{"formula": "GeO2", "sg": "I-43m", "expt.": "GeO2 (rutile, P42/mnm): band gap 4.68 eV", "xc": "HSE06 hybrid DFT", "calculated smallest direct gap [eV]": 5.87}
{"formula": "Co2VO5", "sg": "C2/c", "xc": "r2SCAN+U", "signed distance to the hull of all other phases (positive above) [meV/atom]": 66}
{"formula": "Li2AlGe", "sg": "F-43m", "xc": "GGA-PBE", "net magnetization [μ_B/atom]": 0.00}
{"formula": "CuPd2Br2Cl4", "sg": "P-1", "xc": "r2SCAN+rVV10", "net magnetization [μ_B/atom]": 0.00}
{"formula": "YPt2Ga", "sg": "P63/mmc", "xc": "GGA-PBE", "calculated density [g/cm3]": 11.97, "signed distance to the hull of all other phases (positive above) [meV/atom]": -8, "cohesive energy per atom [eV atom⁻¹]": 5.52, "DOS at the Fermi level [per eV per atom]": 0.51}
{"formula": "LaMoN3", "sg": "C2/c", "xc": "HSE06 hybrid DFT", "calculated energy band gap [eV]": 3.09}
{"formula": "Rb2VNCl5", "sg": "I4/mmm", "xc": "r2SCAN+rVV10", "volume per atom [Å³ per atom]": 26.7}
{"formula": "Ti4TaP5", "sg": "P-6m2", "xc": "r2SCAN meta-GGA", "calculated energy band gap [eV]": 0.00}
{"formula": "LiCaN", "sg": "P42/mmc", "xc": "r2SCAN meta-GGA", "calculated density [g/cm3]": 2.21, "cohesive energy per atom [eV atom⁻¹]": 3.58}
{"formula": "NaInPb", "sg": "P4/nmm", "xc": "r2SCAN meta-GGA", "net magnetization [μ_B/atom]": 0.00}
{"formula": "CrVS3", "sg": "R3c", "xc": "r2SCAN+rVV10", "calculated density [g/cm3]": 3.86, "cohesive energy per atom [eV atom⁻¹]": 4.70, "DOS at the Fermi level [per eV per atom]": 0.09}
{"formula": "K2BaCl4", "sg": "I-42d", "xc": "GGA-PBE", "calculated density [g/cm3]": 2.78, "signed distance to the hull of all other phases (positive above) [meV/atom]": 26, "cohesive energy per atom [eV atom⁻¹]": 3.58}
{"formula": "Mg4SiTe6", "sg": "Cc", "xc": "r2SCANh", "volume per atom [Å³ per atom]": 32.3}
{"formula": "RbMnBr4", "sg": "R-3", "xc": "GGA-PBE", "volume per atom [Å³ per atom]": 35.2}
{"formula": "Ti2NiBeGe2", "sg": "P-4m2", "xc": "r2SCAN+rVV10", "calculated density [g/cm3]": 6.34, "signed distance to the hull of all other phases (positive above) [meV/atom]": 27, "cohesive energy per atom [eV atom⁻¹]": 5.06, "DOS at the Fermi level [per eV per atom]": 0.47}
{"formula": "Ca2BN2Br", "sg": "R-3m", "xc": "GGA-PBE", "net magnetization [μ_B/atom]": 0.00}